{"formula": "InBiSb2Ga2Te9", "sg": "Cm", "xc": "PET-OMat-S (machine-learned potential)", "remark": "doubtful: it includes the strain energy of another functional's geometry", "energy of mixing from Bi2Sb2Ga2Te9 and In2Sb2Ga2Te9 in the C2/m structure [meV/atom]": 17.49}